First-principles data

When TiAgAl2 (P4/mmm, tetragonal) is calculated with r²SCAN, the formation enthalpy is -0.27 eV/atom.